Crystal, Space group, Theory, Mean density of states in a window of roughly ±0.2 eV centred on EF [states/eV per atom]
Sr2TiNbO6, P4/mmm, LDA, 0.211